Mg5Pd2 (space group P63/mmc) was studied in DFT-r2SCAN, where its states at the Fermi level equals 0.38 per eV per atom.

Within DFT-r2SCAN, Sr4LaIn5 (space group No. 123) is found to have a states at the Fermi level of 0.48 per eV per atom.

Within DFT-r2SCAN, MgNiRh4Ga2 (space group No. 123) is found to have a states at the Fermi level of 0.27 per eV per atom.

La7BiBr12 (space group No. 166) was studied in r2SCAN+rVV10, where its states at the Fermi level equals 0.25 per eV per atom.

Within DFT-r2SCAN, NbCoRuAl (space group No. 216) is found to have a states at the Fermi level of 0.34 per eV per atom.

Within DFT-r2SCAN, ZnInSn2 (space group No. 123) is found to have a states at the Fermi level of 0.47 per eV per atom.

Within DFT-r2SCAN, NbPd5P (space group P4/mmm) is found to have a states at the Fermi level of 0.68 per eV per atom.

CaFe2Si2B (space group P4/mmm) was studied in DFT-r2SCAN, where its states at the Fermi level equals 0.32 per eV per atom.